TiSi (space group Pnma), Ir substitutional on Si (IrSi) / PBEsol on r2SCAN geometries (remark: not checked against measurements) / solution energy of Ir relative to bulk Ir and bulk Si: 1.06 eV
m-HfO$_2$, Sr substitutional on Hf next to interstitial Li (Sr$_{\mathrm{Hf}}$–Li$_{\mathrm{i}}$), charge 0, spin 1/2, about C1 symmetry, nucleus: O with 3 Hf at 2.03 to 2.13 Å, 2.77 Å from the atom with the most spin / r2SCAN on HSE06 geometries (remark: this charge is never the stable one) / N↑ − N↓ in the atom's Voronoi cell: 0.023 electrons
α-Al$_2$O$_3$ (space group R$\bar{3}$c), Si substitutional on Al next to an Y substitutional on Al (SiAl–YAl), charge 0, spin 1/2, about C3 symmetry, nucleus: Si with 3 O at 1.71 Å, part of the defect and with the most spin / HSE06 (remark: this charge is never the stable one) / N↑ − N↓ in the atom's Voronoi cell: 0.480 electrons / PAW-sphere s spin population of the atom: 0.194 electrons / integrated p spin density inside the atomic PAW sphere: 0.142 electrons / atomic d spin population ρ$_d$ (PAW sphere): 0.012 electrons
reaction Ru(C$_6$H$_6$)(chd)* → Ru(cyclo[CCHCHCHCHCH])(chd)* + H* on Ru(0001) precovered with 2.5 CN per nm², 1.59 nm² cell, chd: 1,3-cyclohexadiene / harmonic transition-state theory on RPBE//rev-vdW-DF2 (remark: an adsorbate's ring lies on the surface, and has nearly left its metal) / log10 of the reverse rate constant in s⁻¹ at 300 °C, per site at unit coverages: -7.9
HCOOH* → HCOO* + H* on Ir(111) already carrying 2.9 × 10¹⁴ CH$_2$CHCH$_2$/cm², supercell area of 1.03 nm² / r2SCAN+rVV10//rev-vdW-DF2 (remark: the same calculation in rev-vdW-DF2 missed its lab check on clean surfaces' barriers) / forward barrier E$_a$,fwd, referenced to the adsorbed reactant: 0.13 eV / E$_a$,rev (from separately adsorbed products): 1.09 eV / E$_{TS}$(covered) − E$_{TS}$(clean), both relative to the gas phase: -0.18 eV
bare θ-TaN(0001), ending in Ta, surface Ta atom (bonded to H and 3 N; level with the adsorbate-free surface's top heavy atom; one of 2 alike) beside reacted EtSH (split into C2H5 (on Ta), S (on Ta) and H (on Ta)), θ = 1.12 nm⁻² / PBEsol ΔSCF on r2SCAN+rVV10 geometries (remark: its lab check passed, but had no case like this; the surface is metastable, as it has a lower form; its calibration, in a metal, may not carry over; other products may be lower) / binding energy of the Ta 4f7/2 photoemission line (zero at the Fermi level, calibrated using one measured line): 22.65 eV
am-Ga$_2$O$_3$, Ga atom (bonded to 4 O; 3.56 Å from the defect) at an O vacancy holding two H (charge +2; as one H on metal and a hydroxyl; the missing O was bonded to 3 Ga; nearest metals Ga at 1.8 Å, Ga at 1.9 Å, Ga at 2.3 Å, Ga at 3.0 Å and Ga at 3.7 Å) / r²SCAN (remark: such values missed their lab check; a learned potential made the glass) / ⁷¹Ga C_Q: 36.7 MHz / EFG asymmetry parameter η: 0.51
reaction Rh(EtCp)(cod)* → Rh(cod)* + (EtCp)* on Rh(211) precovered with 7.9 O per nm², 1.78 nm² cell, cod: 1,5-cyclooctadiene / rev-vdW-DF2 / r(Rh···C) of the scissile bond in the transition structure: 2.25 Å / modulus of the imaginary harmonic frequency of the transition structure on a rigid slab: 56 cm⁻¹ / q$_{ads}$(TS), net Bader charge: 0.65 e / ZPE correction to the forward barrier: -0.07 eV